{"compound": "crystalline TaC on amorphous HfO2 with 4.5 O/nm² between them", "method": "DFT (r2SCAN)", "remark": "a learned potential made the glass; this method failed its lab check", "effective workfunction Φ_eff [eV]": 5.374}
{"compound": "orthorhombic YAlO3(110) on a hexagonal Co(10-11) substrate", "method": "r²SCAN+rVV10", "remark": "an idealized interface; this method failed its lab check", "reciprocal of the frozen-ion interface capacitance per unit area [m²/F]": 0.5, "EOT increase with ions held fixed [angstrom]": 0.2}
{"compound": "Si/a-GaYO3 interface", "method": "r²SCAN with hybrid band edges", "remark": "a learned potential made the glass; this method failed its lab check", "conduction band offset (insulator relative to the semiconductor) [eV]": 1.04, "valence band offset (hole barrier) [eV]": 3.266}
{"compound": "largely disordered PbTi on amorphous Al2O3", "method": "DFT (r2SCAN)", "remark": "a learned potential made the glass; this method failed its lab check", "effective workfunction Φ_eff [eV]": 3.766}